We ran r2SCAN on Bi2WO6 (space group Cmc21) and found that its mass per unit volume is 9.43 g cm⁻³. In the lab, Bi2WO6 (Pca21) shows a density of 9.5 g/cm³. We ran r2SCAN on AgGaP2O7 (space group P21/c) and found that its mass per unit volume is 4.41 g cm⁻³. When Sr2RhPt3Sb4 (space group P-4m2) is calculated with r2SCAN, the mass per unit volume is 9.69 g cm⁻³. We ran r2SCAN+rVV10 on C14H6CuN7 (space group C2221) (remark: elastically unstable) and found that its mass per unit volume is 1.53 g cm⁻³. When LaCoP2 (space group P4/nmm) is calculated with r2SCAN, the mass per unit volume is 5.95 g cm⁻³. When Ba6In2O (space group P2_1/c) is calculated with r2SCAN, the mass per unit volume is 4.91 g cm⁻³. When Ba5Sr4 (space group I4/mmm) is calculated with r2SCAN, the mass per unit volume is 3.07 g cm⁻³. When CaCoCmO4 (space group I4mm) is calculated with r2SCAN+U, the mass per unit volume is 8.28 g cm⁻³, the net magnetic moment is 0.00 μB per formula unit and the energy of formation including the spin-orbit interaction is -2.648 eV/atom. When cubic Laves phase LuCo2 is calculated with r2SCAN, the mass per unit volume is 11.1 g cm⁻³. When Ba2SrTaO6 (space group C2/m) is calculated with r2SCAN, the mass per unit volume is 6.47 g cm⁻³. We ran r2SCAN on W3CrB2 (space group Fmm2) and found that its mass per unit volume is 14.8 g cm⁻³. We ran r2SCAN on InHfF6 (space group Fm-3m) and found that its mass per unit volume is 4.23 g cm⁻³. When ScPd2Ag (space group P4/mmm) is calculated with r2SCAN (remark: elastically unstable), the mass per unit volume is 9.07 g cm⁻³. When AgTa2O6 (space group C2/m) is calculated with r2SCAN, the mass per unit volume is 8.04 g cm⁻³. When CdCl2-type NiO2 is calculated with r2SCAN+U+rVV10 (remark: elastically unstable), the mass per unit volume is 4.73 g cm⁻³. When BaFe2Nb2O9 (space group Fmm2) is calculated with r2SCAN+U, the mass per unit volume is 4.80 g cm⁻³. When Sc7C2Sb3 (space group Cmmm) is calculated with r2SCAN, the mass per unit volume is 5.00 g cm⁻³. We ran r2SCAN on URh3B (space group Pm-3m) and found that its mass per unit volume is 12.4 g cm⁻³. When Ba2SbTeSe5 (space group Cmc2_1) is calculated with r2SCAN+rVV10, the mass per unit volume is 5.42 g cm⁻³. When La5Ru3In2 (space group I2_13) is calculated with r2SCAN, the mass per unit volume is 7.84 g cm⁻³. We ran r2SCAN on LaPdZn2Ga (space group Imm2) and found that its mass per unit volume is 7.60 g cm⁻³. We ran r2SCAN on PbTm2S4 (space group Pnma) and found that its mass per unit volume is 6.71 g cm⁻³. When RbFeMo2O8 (space group P-3m1) is calculated with r2SCAN+U, the mass per unit volume is 3.63 g cm⁻³. When Ti6VSb (space group Amm2) is calculated with r2SCAN, the mass per unit volume is 5.45 g cm⁻³. We ran r2SCAN on Nb3Pd2 (space group I4/mmm) (remark: elastically unstable) and found that its mass per unit volume is 9.88 g cm⁻³. In experiments on Nb0.6Pd0.4 (alloy, α-Mn type, I-43m), the density is 10.2 g/cm³. We ran r2SCAN on Ba2AuScO6 (space group R-3m) and found that its mass per unit volume is 7.04 g cm⁻³. We ran r2SCAN on EuPt2Si2 (space group I4/mmm) (remark: elastically unstable) and found that its mass per unit volume is 11.2 g cm⁻³. We ran r2SCAN on CuGa(SO4)2 (space group C2/m) and found that its mass per unit volume is 3.57 g cm⁻³. When La2MnRh3Sb4 (space group P-4m2) is calculated with r2SCAN, the mass per unit volume is 8.43 g cm⁻³. We ran r2SCAN on Ca2Au6Si (space group Fm-3m) (remark: elastically unstable) and found that its mass per unit volume is 11.7 g cm⁻³. When Au2TiGa (space group Fm-3m) is calculated with r2SCAN (remark: elastically unstable), the mass per unit volume is 12.8 g cm⁻³. When CaZrO3 (space group I4/mcm) is calculated with r2SCAN, the mass per unit volume is 4.52 g cm⁻³. Experimentally, CaZrO3 (perovskite type, Pnma) has a density of 4.621 g/cm³ (X-ray cell volume).